DFT results

Within r2SCAN+rVV10, a (001)-oriented surface of Ag$_2$Zn$_8$Ga in C2/m (12.7 Å film) is found to have a density of states within about 0.2 eV of the Fermi level of 0.259 states/eV per atom.

Within PBEsol+DMFT, FeCoP$_4$ in P2/m is found to have a largest lasting moment of a d shell in the paramagnet of 0.322 μB and a largest instantaneous moment of a d shell of 1.588 μB.

Be$_{\mathrm{Au}}$ in L12 AuCu$_3$ (1 in 8) was studied in r2SCAN+SOC (remark: doubtful: it includes the strain energy of another functional's geometry), where its substitution energy equals 0.60 eV.

Within r2SCAN+rVV10, a nanosheet of MgPSe$_3$ in R$\bar{3}$ (1 layer) is found to have a hole mass (harmonic mean over directions) of 0.550 m_e.

Within optB88-vdW, Sn$_{\mathrm{Tl}}$ in Rb$_2$NaTlF$_6$ in Fm$\bar{3}$m (1 in 4) (remark: doubtful) is found to have a net spin moment of the cell of 0.294 μB and a largest spin moment on one atom of 0.038 μB.

Within HSE06, S$_{\mathrm{O}}$ (5-fold site) in CaPdO$_3$ in Cmcm (1 in 30) is found to have a lattice constant a of 3.099 Å, a lattice constant b of 9.961 Å, a lattice constant c of 7.366 Å, a mean distance from the doped site to its 2 nearest neighbours of 2.211 Å and a change in volume per atom of 2.360 %.

Within HSE06, a (110)-oriented surface of Ir$_4$Zn$_5$ in I4/mmm (22.5 Å film) is found to have a density of states within about 0.2 eV of the Fermi level of 0.485 states/eV per atom.

VSn$_2$TaSe$_8$ in P2/m was studied in r2SCAN, where its density of states within about 0.4 eV of the Fermi level equals 0.406 states/eV per atom, its spin polarisation near the Fermi level equals 39.25 % and its largest spin moment on one atom equals 1.474 μB.

ZrAgZn2 in P4/mmm was studied in r2SCAN+SOC, where its density of states within about 0.4 eV of the Fermi level equals 0.522 states/eV per atom.

Within r2SCAN+rVV10, neutral Cr$_{\mathrm{Al}}$ in ZnCrAlS$_4$ in Imma (28-atom cell, from the pure elements) is found to have a formation energy of 0.48 eV.

Pt$_6$NbAl$_8$ in P$\bar{3}$1m (far pair) was studied in HSE06, where its density of states within about 0.4 eV of the Fermi level equals 0.220 states/eV per atom.

Within PET-OMat-S (machine-learned potential), NiRhF6 in R-3 is found to have a volume of 12.6 Å³ per atom.

Within r2SCAN, a (010)-oriented surface of cotunnite-type MnF$_2$ (10.5 Å film) (remark: not the ground state; doubtful: the cells may differ in a second way, such as a distortion that only some of them made, so their differences needn't come from the stated change) is found to have a surface energy of 0.39 J/m².

Within optPBE-vdW, Ce$_2$GdMn$_6$Si$_6$ in Fmmm (remark: doubtful: it includes the strain energy of another functional's geometry) is found to have an energy of mixing from GdMn2Si2 and CeMn2Si2 in the I4/mmm structure of -1.161 meV/atom.

WNi$_3$ in P6$_3$/mmc was studied in r2SCAN, where its formation energy equals 0.01 eV per atom.

A nanosheet of matlockite-type BiOCl (1 layer) was studied in rSCAN (remark: doubtful: it includes the strain energy of another functional's geometry), where its formation energy equals -1.39 eV per atom.

Within r2SCAN, a neutral Pd vacancy in CaPdAlSi2 in I-4m2 (45-atom cell, from the pure elements) is found to have a formation energy of 2.35 eV.

Within r2SCAN, a (110)-oriented surface of L10 TaIr (10.1 Å film) is found to have a theoretical band gap of 0.00 eV.

BiSb$_3$Se$_6$ in P2$_1$/m was studied in PBEsol (remark: doubtful: the gap is so narrow that the bands may be inverted), where its hole mass (harmonic mean over directions) equals 0.499 m_e.

Within SevenNet-0 (machine-learned potential), La$_4$Zn$_8$InGa$_3$ in Fmm2 is found to have a highest zone-centre vibration of the computed cell of 200.0 cm⁻¹ and an energy of mixing from LaZn2In and LaZn2Ga in the Pmma structure of 4.195 meV/atom.

Within HSE06, a (010)-oriented surface of Sr$_6$S$_5$Se in C2/m (19.1 Å film) is found to have a theoretical smallest direct gap of 3.034 eV.

HfVGa in Imma was studied in HSE06, where its density of states within about 0.4 eV of the Fermi level equals 0.683 states/eV per atom.

Within r2SCAN, La$_{\mathrm{Y}}$ in YScCu$_2$Te$_4$ in P2/m (1 in 4) is found to have a theoretical widest gap near the Fermi level of 0.488 eV and a theoretical gap between filled and empty levels of 0.488 eV.

Neutral Ga$_{\mathrm{Mn}}$ in Mn$_2$ZnGa in P4/mmm (32-atom cell) was studied in PBEsol, where its density of states within about 0.4 eV of the Fermi level equals 0.548 states/eV per atom, its spin polarisation near the Fermi level equals -27.34 % and its largest spin moment on one atom equals 2.616 μB.

Within r2SCAN+SOC, Ba$_{\mathrm{Y}}$ (site 1 of 2) in Y$_6$PAs$_5$ in C2/m (1 in 18) (remark: doubtful: it includes the strain energy of another functional's geometry) is found to have a substitution energy of 2.46 eV.

Within r2SCAN, In$_3$Ga$_3$As$_2$Sb$_4$ in Cm is found to have a lattice constant a of 14.45 Å, a lattice constant b of 4.377 Å and a lattice constant c of 12.44 Å.

Within LDA, PbSn3S4 in Pm is found to have a hole mass (harmonic mean over directions) of 0.170 m_e.

Within PBEsol, Mo$_{\mathrm{Ni}}$ in Cu3Au-type MnNi$_3$ (8.33% Mo) (remark: doubtful) is found to have a net spin moment of the cell of 15.89 μB and a largest spin moment on one atom of 2.887 μB.

ordered Sc$_{0.75}$In$_{0.25}$N in I4/mmm was studied in LAK, where its theoretical band gap equals 1.20 eV.

Within HSE06, a (001)-oriented surface of Ir$_5$Rh$_4$ in I4/mmm (3.8 Å film) is found to have a theoretical band gap of 0.00 eV.

Neutral V$_{\mathrm{Mn}}$ in Ca$_3$MnNiO$_6$ in R$\bar{3}$c (44-atom cell) was studied in HSE06 (remark: not the ground state), where its theoretical gap between filled and empty levels equals 0.110 eV, its net spin moment of the cell equals 21 μB and its largest spin moment on one atom equals 2.701 μB.

Within LDA, CrMnSe$_4$ in P2/m is found to have a theoretical band gap of 0.00 eV.